A Si_Al center in AlN (net spin moment: 1 μB for charge 0, 0 μB for charge -1) was studied in HISS (remark: one charge is never the lowest (negative U)), where its mass-weighted lattice relaxation ΔQ between the 0 and -1 charge states equals 2.98 amu^½ Å and its maximum displacement of any atom between the q = 0 and q = -1 geometries equals 0.48 Å. A V_Si center in 4H-SiC [P63mc] (k-type Si site, M = 3 μB (q = -1), M = 2 μB (q = -2), metastable structure at q = -1) was studied in HISS, where its mass-weighted lattice relaxation ΔQ between the -1 and -2 charge states equals 0.81 amu^½ Å and its maximum displacement of any atom between the q = -1 and q = -2 geometries equals 0.06 Å. Within HSE06, an Os_i center in Si (net spin moment: 1 μB for charge +1, 2 μB for charge 0) is found to have a mass-weighted lattice relaxation ΔQ between the +1 and 0 charge states of 0.63 amu^½ Å and a maximum displacement of any atom between the q = +1 and q = 0 geometries of 0.03 Å. In on Hf's site in monoclinic HfO2 [P21/c] (net spin 2 μB at charge +1 and 1 μB at charge 0) was studied in HSE06 (remark: the same atoms are lower as another defect), where its mass-weighted lattice relaxation ΔQ between the +1 and 0 charge states equals 3.20 amu^½ Å and its maximum displacement of any atom between the q = +1 and q = 0 geometries equals 0.16 Å. Within DD-r2SCAN, a Si_i center in beta-Si3N4 (net spin moment: 1 μB for charge -1, 0 μB for charge -2) is found to have a mass-weighted lattice relaxation ΔQ between the -1 and -2 charge states of 4.22 amu^½ Å and a maximum displacement of any atom between the q = -1 and q = -2 geometries of 0.40 Å. A nearest-neighbor As_Si–V_O pair in α-quartz SiO2 [P3221] (N↑ − N↓ equivalent to 1 μB at q = +2 and 0 μB at q = +1, higher-lying local minimum at q = +2) was studied in DD-r2SCAN, where its mass-weighted lattice relaxation ΔQ between the +2 and +1 charge states equals 3.22 amu^½ Å and its maximum displacement of any atom between the q = +2 and q = +1 geometries equals 0.32 Å. A W_Hf center in ordered Hf0.5Zr0.5O2 [Pc] (net spin moment: 1 μB for charge -3, 0 μB for charge -4) was studied in DD-r2SCAN, where its mass-weighted lattice relaxation ΔQ between the -3 and -4 charge states equals 7.36 amu^½ Å and its maximum displacement of any atom between the q = -3 and q = -4 geometries equals 0.46 Å. Within HISS, a Mo_i center in GaN (N↑ − N↓ equivalent to 0 μB at q = +4 and 1 μB at q = +3, higher-lying local minimum at q = +3) (remark: a lower electronic state was found; an unsure charge correction) is found to have a mass-weighted lattice relaxation ΔQ between the +4 and +3 charge states of 3.99 amu^½ Å and a maximum displacement of any atom between the q = +4 and q = +3 geometries of 0.28 Å. Within DD-r2SCAN, a nearest-neighbor B_Si–V_Ge pair in zinc-blende Si0.5Ge0.5 [F-43m] (ordered alloy, total magnetic moment 1 μB for q = 0 and 0 μB for q = -1) (remark: the same atoms are lower as another defect; the spin is unsure) is found to have a mass-weighted lattice relaxation ΔQ between the 0 and -1 charge states of 5.33 amu^½ Å and a maximum displacement of any atom between the q = 0 and q = -1 geometries of 0.53 Å. O interstitial near the interfaces of HfO2 on SiO2 on Si(110) (0.7 Å into the amorphous SiO2 from interface 3, the second interface of SiO2 with HfO2, bonded to 1 Hf + 1 O at charge 0, bonded to 3 Hf at charge -2) was studied in HSE06 (remark: one site in one model; one charge is only metastable; a lower state of another sort isn't counted; the defect moves or rebonds away from this site; its depth differs with its charge; this method missed its lab check; includes rebonding), where its 1D configuration coordinate offset ΔQ, charge states 0/-2 equals 16.6 amu^½ Å.